Q: What does r2SCAN give for a platinum dopant on an arsenic site in tetragonal Cu₃AsS₄ (1 in 4)?
A: The lattice parameter a is 5.270 Å, the unit cell dimension c is 10.41 Å, the mean dopant–neighbour distance over the 4 closest atoms is 2.291 Å and the change in average atomic volume is -0.288 %.

Task: estimate the HSE06+D3 result for HfTeHI (R3m).
Answer: lattice parameter a 3.715 Å, unit cell dimension c 22.49 Å, density ρ 8.041 g/cm³, nearest-neighbor distance averaged over all atoms 2.519 Å and average bond length from Te to its 6 closest atoms 2.884 Å

Q: What does r2SCAN give for a gallium dopant on an aluminum site in AlZn₃Cu₄Ca₂ (P4̄m2) (1 in 4)?
A: The lattice parameter a is 4.106 Å, the unit cell dimension c is 10.30 Å, the mean dopant–neighbour distance over the 8 closest atoms is 2.704 Å and the change in average atomic volume is 0.002 %.

Q: What does PBEsol give for a palladium dopant on a nickel site (site 2 of 4) in Ni₄Pt₃ (R3m) (25% Pd)?
A: The lattice parameter a is 2.685 Å, the unit cell dimension c is 44.63 Å, the mean dopant–neighbour distance over the 12 closest atoms is 2.692 Å and the change in average atomic volume is 4.173 %.